- clean Si$_{0.5}$Ge$_{0.5}$(100)-p(2×2) with buckled dimers, surface Si atom (bonded to 2 Si and Ge, and to C of the adsorbate; 0.6 Å below the adsorbate-free surface's top heavy atom) beside intact adsorbed Ru(EtCp)2, coverage 0.82 per nm²: r²SCAN+rVV10 (remark: one random arrangement of the alloy; partly dissociated, with a bond stretched by over 18%) Si-Si bond length (min) 2.35 Å, maximum bond distance r$_{max}$(Si–Si) 2.38 Å, Si-Ge bond distance 2.44 Å, interatomic distance of the Si-C bond (substrate to adsorbate) 1.94 Å
- the gas-phase protolysis Ir(acac)(cod) + H2O2 → Ir(OOH)(cod) + Hacac, Hacac: acetylacetone (enol), acac: acetylacetonate, cod: 1,5-cyclooctadiene: transition-state theory with Eckart tunneling on PBE0-D3(BJ)//ωB97X-D3(BJ) (remark: the same calculation in ωB97M-V missed its lab check on rates; in ωB97M-V at 300 °C it's limited by the products' separation, so only an upper bound; a species has a lower, rearranged form; a species is a high-lying singlet, not what would really form) log₁₀ of the rate coefficient in cm³ molecule⁻¹ s⁻¹ at 100 °C in the high-pressure limit -23.1, log₁₀ of the rate coefficient in cm³ molecule⁻¹ s⁻¹ at 200 °C in the high-pressure limit -19.9, log₁₀ of the rate coefficient in cm³ molecule⁻¹ s⁻¹ at 300 °C in the high-pressure limit -18.4, log₁₀ of the rate coefficient in cm³ molecule⁻¹ s⁻¹ at 400 °C in the high-pressure limit -17.7